DFT results

compound & symmetry & case & functional & remark & result \\
\hline
gallium(III) nitride & - & O–vacancy defect pair (ON–VGa), charge 0, spin 1, about Cs symmetry, nucleus: Ga with 4 N at 1.92 to 1.95 Å, 1.92 Å from the atom with the most spin, mean of 2 alike, the lower in isotropic coupling's size of 2 such & DD-PBE0 on HSE06 geometries & the ground state is unsure; the isotropic part lacks core polarization & Fermi contact term for ⁶⁹Ga -47.9 MHz; anisotropic part (A∥ − a$_{iso}$)/2 of the ⁶⁹Ga hyperfine interaction 0.34 MHz \\
amorphous SiO2 with 4.1 OH per nm² & - & band of the antisymmetric N-C stretch of CH3 bonded to N (mixed with the rock of CH3 bonded to N; one mode per cell) at the reacting site after the step O-H* + O-Hf(C5H5)(NMe2)2* → (O)2Hf(C5H5)(NMe2)* + HNMe2 (earlier: HfCp(NMe2)3 binds at O-H and loses NMe2 as HNMe2), 1.5 nm² cell & rev-vdW-DF2 & not checked against measurements; one small patch, and a learned potential made the glass; the product may have lower forms & IR intensity per cell with the field normal to the surface 0.2 km/mol \\
Mn_i (intralayer) in free-standing monolayer 2H-WSe$_2$ & - & - & dielectric-dependent range-separated hybrid r2SCAN & - & stable charge state at midgap Fermi level 0.00 e; highest stable charge state 1 e; most negative stable charge state -1 e \\
amorphous In-Ga-Zn oxide (In:Ga:Zn = 1:1:2) & - & In atom (neighbours O at 2.05, 2.09, 2.11, 2.14 and 2.18 Å; nearest metal Zn at 3.03 Å; 4.65 Å from the defect) at an O vacancy (charge +1; the missing O was bonded to 1 In and 2 Ga; nearest metals Ga at 1.8 Å, Ga at 1.8 Å, In at 2.3 Å, Zn at 3.1 Å and Ga at 3.4 Å) & HSE06 on r2SCAN geometries & not checked against measurements; a learned potential made the glass; this method's Ga and In couplings were 30 to 70% too small in two measured radicals; the isotropic part lacks core polarization; this form is never the stable one in HSE06 & isotropic hyperfine interaction with the indium-115 nucleus 68.9 MHz; smallest-magnitude principal value of the ¹¹⁵In hyperfine tensor 64.6 MHz; ¹¹⁵In A-tensor principal value (middle by absolute value) 65.5 MHz; ¹¹⁵In HFCC (largest-magnitude principal component) 76.7 MHz \\
AlH(Me-amd) adsorbed on Ru(0001) & - & Me-amd: N,N'-dimethylacetamidinate & rev-vdW-DF2 & - & adsorbate net charge from Bader charge analysis 0.82 e; ΔΦ$_{ads}$ at an area of 1.02 nm² per adsorbate -1.53 eV; highest-frequency harmonic mode of the adsorbate 3053 1/cm \\
the aqueous conversion of H2P2O7²⁻ (singlet, protonated at phosphoryl O ×2) to H2P2O7²⁻ (singlet, closed by a hydrogen bond from an acidic OH to another of its oxygens, protonated at phosphoryl O ×2) & - & ligand, in any protonation state: pyrophosphate & ωB97M-V/SMD//B3LYP-D4 with no outer waters & not checked against measurements & standard Gibbs free energy change at 25 °C -12.5 kJ/mol \\
pseudomorphic W overlayer on clean TaC(100) & - & - & DFT (PBEsol) & the same calculation in r2SCAN+rVV10 missed its lab check on wetting & per-atom energy of deposited monolayer 1 relative to the unstrained bulk metal (negative if the film wets the substrate) 1.85 eV; energy change per atom on transferring metal from its unstrained bulk to monolayer 2 -0.43 eV; energy change per atom on transferring metal from its unstrained bulk to monolayer 3 0.31 eV; difference in surface energy between the 1 ML-covered and clean substrate, film atoms referenced to the bulk metal 2.98 J m-2; energy released per atom on forming the first monolayer from free gas-phase atoms (positive if exothermic) 7.30 eV \\
an intermediate of the gas-phase ligand exchange Ni(CH2CHCH2)Cp + Al(CH3)2Cl → NiCpCl + Al(CH2CHCH2)(CH3)2 & - & singlet, with both the old and the new bonds & ωB97M-V//ωB97X-D3(BJ) & not checked against measurements; spin-contaminated & enthalpy minus the summed enthalpies of the isolated reactants, all at 298 K -33.5 kJ/mol \\
gas-phase reaction TiF4(AsH3) → TiF4 + AsH3 & - & - & r2SCAN-D4//PBE0-D3(BJ) & not checked against measurements & BDE at 298 K 11.8 kJ/mol \\
trinickel silicide & Pm-3m, No. 221 & random distribution of Si on the Ni sublattice, 5.8 defects per 100 lattice sites, i.e. 8% of the Ni sublattice, static lattice, directionally averaged & PBEsol + Kubo-Greenwood & not checked against measurements; unreliable and perhaps mostly an artifact, as the method gives even the perfect crystal a sizable resistivity; the host has few or slow carriers, so it may be off severalfold & ρ$_0$ 90.7 μΩ cm; specific residual resistivity of the defects ρ$_0$/c 16 μΩ cm per % of sites \\
potassium metal & Cmcm, No. 63 & r2SCAN-relaxed structure, a < b < c & r2SCAN meta-GGA & in the main functional it relaxed into a higher symmetry & average Fermi velocity 8.43 ×10⁵ m/s \\
lone Ti adatom on an octahedrally coordinated (1T) HfS$_2$ monolayer & - & - & transition-state theory on HSE06//r2SCAN+rVV10 with r2SCAN+rVV10's prefactor & the same calculation in r2SCAN+rVV10 missed its lab check on barriers; the program warned about an electronic state; may depend on the cell and k-mesh & jump rate per path along the easiest diffusion direction at 25 °C 0.0022 s⁻¹; jump rate per path along the easiest diffusion direction at 100 °C 2.9 s⁻¹; jump rate per path along the easiest diffusion direction at 250 °C 10000 s⁻¹; jump rate per path along the easiest diffusion direction at 400 °C 940000 s⁻¹ \\